Simulation summary

Calculations on chromium interstitial migration in monoclinic zirconia (+3 charge state, unpaired electrons: 3) with DFT-r2SCAN yield a migration barrier along [1 0 1] of 2.28 eV and an upper-bound estimate of the three-dimensional migration energy barrier of 2.90 eV.
Calculations on S vacancy in Ag2MgSiS4 (space group I-4) with r2SCAN with HSE06 band edges yield an E(2+/0) - E$_{VBM}$ of 0.79 eV, an E$_{CBM}$ - E(2+/0) of 2.14 eV, an E(0/−) - E$_{VBM}$ of 2.56 eV and an E$_{CBM}$ - E(0/−) of 0.37 eV.
With r2SCAN with HSE06 band edges, we obtain for a vacant sulfur site in MgBe$_2$S$_3$ (space group Cc) (position 4a, x/a = 0.36, y/b = 0.23, z/c = 0.63) (remark: further charges may be stable) an E(2+/+) - E$_{VBM}$ of 2.20 eV, an E$_{CBM}$ - E(2+/+) of 1.92 eV, an E(+/0) - E$_{VBM}$ of 2.57 eV and an E$_{CBM}$ - E(+/0) of 1.55 eV.
With r2SCAN+U, we obtain for the (110) face of melilite-type Ba$_2$FeGe$_2$O$_7$ (terminated by Ba over 2 O, from the bulk band edges) a VBM depth below vacuum of 2.98 eV.
With r2SCAN+rVV10 with HSE06 band edges, we obtain for Al4SbAs3 (space group P-43m) a p-type doping limit above the VBM of -0.36 eV and an n-type doping limit below the CBM of -0.92 eV.
Calculations on magnesium on the copper site in CuAlSeS (space group I2$_1$2$_1$2$_1$) (at the defect's most favorable μ limit) with r2SCAN with HSE06 band edges yield a defect formation energy at mid-gap of 0.76 eV.
With r2SCAN with HSE06 band edges, we obtain for interstitial strontium in ordered Sr$_{0.5}$Ca$_{1.5}$Ge (space group Pmc2$_1$) (remark: further charges may be stable) an E(2+/+) - E$_{VBM}$ of 0.79 eV, an E$_{CBM}$ - E(2+/+) of 0.02 eV, an E(+/0) - E$_{VBM}$ of 0.81 eV and an E$_{CBM}$ - E(+/0) of 0.01 eV.
Calculations on the (100) face of NiRhP (space group P4/nmm) (terminated by NiRhP over NiRhP) with DFT-r2SCAN yield a surface energy σ of 1.88 J/m^2.
Calculations on the complex formed by tantalum on the hafnium site and aluminum on the zirconium site in ordered Hf$_{0.5}$Zr$_{0.5}$O$_2$ (space group Pc) (ordered arrangement of the alloy atoms) with PBE0 (remark: some electrons of Al_Zr–Ta_Hf(-3) may be the host's own; some electrons of Al_Zr–Ta_Hf(-4) may be the host's own) yield an E(3−/4−) - E$_{VBM}$ of 5.63 eV.
Calculations on a neutral vacant nickel site in hexagonal perovskite Ba$_3$NiIr$_2$O$_9$ (Ni-rich limit) with r2SCAN+U yield a formation energy of 2.13 eV.
With r2SCAN+rVV10 with HSE06 band edges, we obtain for arsenic on the germanium site in cesium hexachlorogermanate (space group Fm$\bar{3}$m) an E(+/0) - E$_{VBM}$ of 1.26 eV, an E$_{CBM}$ - E(+/0) of 2.20 eV, an E(0/−) - E$_{VBM}$ of 2.23 eV and an E$_{CBM}$ - E(0/−) of 1.24 eV.
Calculations on a self-trapped electron in La2YRhO6 (space group P21/c) with DFT-r2SCAN yield a trapping energy of 0.75 eV, a level depth from the CBM (E$_{CBM}$ − E) of 1.81 eV, a strain energy of the distorted lattice of 1.06 eV and a hopping activation energy E$_a$ of 0.43 eV.